Computed values

DFT (PBEsol) gives Au2CrO2 (space group P-3m1) (-1% equibiaxial strain in (0001)) a lowest zone-centre optic mode frequency (negative when imaginary) of 23.28 1/cm.
r2SCAN meta-GGA gives Li2ScBS4 (space group I-4) (with the lattice vectors of Li2AlBS4) a lowest zone-centre optic mode frequency (negative when imaginary) of 107.3 1/cm.
MACE-MPA-0 (machine-learned potential) gives CaCo2SiSb (space group I4mm) a lowest zone-centre optic mode frequency (negative when imaginary) of 129.9 1/cm.
r2SCAN meta-GGA gives Ag2CdGeS4 (space group I-42m) (+2% uniaxial strain parallel to [100]) a lowest zone-centre optic mode frequency (negative when imaginary) of 34.15 1/cm.
DFT (PBEsol) gives Zn6S5Te (space group Cm) a lowest zone-centre optic mode frequency (negative when imaginary) of 44.88 1/cm.
r2SCAN meta-GGA predicts that FeS (space group P63/mmc) has a lowest zone-centre optic mode frequency (negative when imaginary) of 21.82 1/cm.
DFT (PBEsol) predicts that Hf3Sb (space group Pm-3m) has a lowest zone-centre optic mode frequency (negative when imaginary) of 127.9 1/cm.
DFT (PBEsol) gives Ga3AlN3Sb (space group Cm) (+1.2% biaxial strain in the (001) plane) a lowest zone-centre optic mode frequency (negative when imaginary) of 107.2 1/cm.